SiO2/4H-SiC (polar faces, model 3), C atom (bonded to 4 Si at 1.90 to 1.96 Å; 1.9 Å from the defect's centre; 1.2 Å into the 4H-SiC from the interface at the Si face (0001) of 4H-SiC) at a Si dangling bond (backed by three C) (charge 0; spin moment 1 μB; 0.7 Å into the 4H-SiC from the interface at the Si face (0001) of 4H-SiC) in a stack
functional: HSE06 ΔSCF
remark: atoms' shifts narrowly missed their lab check; one small model of the interface; the mean of any spin-split line
change in the same atom's C 1s binding energy on introducing the defect: 0.03 eV

4H-SiC in P63mc, As on Si's site next to interstitial C, 4H polytype, charge -1, on the Si site with 4 C at 1.89 to 1.90 Å, atom: C with 1 C at 1.46 Å, 1 As at 1.74 Å and 2 Si at 1.94 to 1.96 Å, part of the defect
functional: HSE06 ΔSCF on r2SCAN geometries
remark: such values missed their lab check
C 1s core-level shift with respect to the site-averaged pristine bulk value: -1.46 eV

bare TiN(100) surface, C atom (in C9H17HfN2; bonded to H, 2 C and Hf; one of 5 alike) of the adsorbed product of the step HfCp(NMe2)3 → Hf(C5H5)(NMe2)2* + NMe2*, coverage 0.86 per nm²
functional: r2SCAN ΔSCF on r2SCAN+rVV10 geometries
remark: not checked against measurements; the program warned about the relaxation's electronic state; the product may have lower forms
core-level C 1s binding-energy shift (relative to C bonded to H, 2 C and Hf in gaseous HfCp(NMe2)3, after adding the adsorbate-free surface's work function): -1.80 eV
initial-state part of the C 1s shift (relative to C bonded to H, 2 C and Hf in gaseous HfCp(NMe2)3, after adding the adsorbate-free surface's work function): 0.55 eV
final-state (screening) part of the C 1s shift (relative to C bonded to H, 2 C and Hf in gaseous HfCp(NMe2)3, after adding the adsorbate-free surface's work function): -2.35 eV

alpha-Al2O3 in R-3c, C on Al's site next to N on O's site, charge -2, atom: C with 1 N at 1.22 Å, part of the defect
functional: HSE06 ΔSCF on r2SCAN geometries
remark: such values missed their lab check
C 1s core-level binding energy shift relative to substitutional C on the Al site in charge state +1: -6.96 eV

monoclinic zirconium(IV) oxide in P21/c, Si_Zr–C_O, charge -2, on the O site with 4 Zr at 2.15 to 2.27 Å, atom: C with 1 Si at 1.81 Å and 3 Zr at 2.24 to 2.25 Å, part of the defect
functional: PBEsol ΔSCF on r2SCAN geometries
remark: such values missed their lab check; less sure, as charge may have moved towards the hole
ΔE_B(C 1s) relative to C_i (q = +4): -10.64 eV

bare W(110), C atom (in C5H5; bonded to H and 2 C, and to 2 W of the surface) of the adsorbed product of the step RuCp2 → Ru(C5H5)* + C5H5*, coverage 0.88 per nm²
functional: PBEsol ΔSCF on r2SCAN+rVV10 geometries
remark: not checked against measurements; the product may have lower forms
work-function-corrected C 1s BE shift (adsorbate-free surface Φ added) relative to C bonded to H, 2 C and Ru in gas-phase Ru(C5H5)2: -0.89 eV

hydroxylated monoclinic HfO2(-111), with 2.3 terminal OH and 2.3 bridging OH per nm², C atom (bonded to H and 2 C; one of 4 alike) of intact adsorbed benzotriazole, coverage 0.76 per nm²
functional: r2SCAN ΔSCF on r2SCAN+rVV10 geometries
remark: not checked against measurements
core-level C 1s binding-energy shift (relative to C bonded to H and 2 C in gaseous benzotriazole, 1.38 and 1.40 Å from its heavy neighbours): -0.19 eV
initial-state part of the C 1s shift (relative to C bonded to H and 2 C in gaseous benzotriazole, 1.38 and 1.40 Å from its heavy neighbours): 0.70 eV
final-state (screening) part of the C 1s shift (relative to C bonded to H and 2 C in gaseous benzotriazole, 1.38 and 1.40 Å from its heavy neighbours): -0.89 eV

clean Ru(0001), C atom (bonded to H, 2 C and Hf; one of 5 alike) of intact adsorbed HfCp2Me2, coverage 0.99 per nm²
functional: r2SCAN ΔSCF on r2SCAN+rVV10 geometries
remark: not checked against measurements; at best metastable, as a reacted form is lower; a charge-transfer final state, so the main line may lie higher
core-level C 1s binding-energy shift (relative to C bonded to H, 2 C and Hf in gaseous HfCp2Me2, after adding the adsorbate-free surface's work function): 0.14 eV
final-state (screening) part of the C 1s shift (relative to C bonded to H, 2 C and Hf in gaseous HfCp2Me2, after adding the adsorbate-free surface's work function): -1.40 eV

clean Si(100)-p(2×2) surface with asymmetric dimers, C atom (bonded to 3 H and C; one of 2 alike) of intact adsorbed iPrOH, coverage 0.85 per nm²
functional: r2SCAN ΔSCF on r2SCAN+rVV10 geometries
remark: not checked against measurements
core-level C 1s binding-energy shift (relative to C bonded to 3 H and C in gaseous iPrOH): -0.02 eV
initial-state part of the C 1s shift (relative to C bonded to 3 H and C in gaseous iPrOH): 1.63 eV
final-state (screening) part of the C 1s shift (relative to C bonded to 3 H and C in gaseous iPrOH): -1.65 eV

(2×2)-O_fcc/Ir(111) at θ_O = 0.25, C atom (in CF; bonded to F, and to O and Ir of the surface) of reacted CF2 (split into CF (on Ir and O) and F (on Ir)), coverage 0.98 per nm²
functional: r2SCAN ΔSCF on r2SCAN+rVV10 geometries
remark: not checked against measurements; other products may be lower
C 1s BE shift from C with 2 bonded F neighbors in CF2 vapor (WF of the adsorbate-free surface added): -5.28 eV
initial-state component of the C 1s XPS chemical shift with respect to C coordinated by 2 F in gaseous CF2, after addition of the adsorbate-free substrate's work function: -0.01 eV
screening contribution to the C 1s binding energy shift with respect to C bound to 2 F in gaseous CF2, with the work function of the adsorbate-free surface added: -5.27 eV

α-cristobalite SiO2(101) surface with 4.9 single silanol groups per nm², C atom (in C10H23MoN3; bonded to 2 H and N) of the adsorbed product of the step O-Mo(NtBu)2(NMe2)* + O → O-Mo(NtBu)2(NMeCH2)* + OH (earlier: Mo(NtBu)2(NMe2)2 binds at O-H and loses NMe2 as HNMe2), coverage 0.61 per nm²
functional: r2SCAN ΔSCF on r2SCAN+rVV10 geometries
remark: not checked against measurements; the product may have lower forms; less sure, as electrons probably drifted into a level that the hole pulls down
core-level C 1s binding-energy shift (relative to C bonded to 3 H and N in gaseous Mo(NtBu)2(NMe2)2): -0.12 eV
final-state (screening) part of the C 1s shift (relative to C bonded to 3 H and N in gaseous Mo(NtBu)2(NMe2)2): -2.15 eV

clean Rh(111), C atom (in C2H6N; bonded to 3 H and N; one of 2 alike) of reacted Sn(NMe2)4 (split into C6H18N3Sn (on Rh) and C2H6N (on Rh)), coverage 1.01 per nm²
functional: PBEsol ΔSCF on r2SCAN+rVV10 geometries
remark: not checked against measurements; other products may be lower
C 1s binding energy shift with respect to C bound to 3 H and one N in gas-phase TDMASn after adding the work function of the adsorbate-free surface: -0.48 eV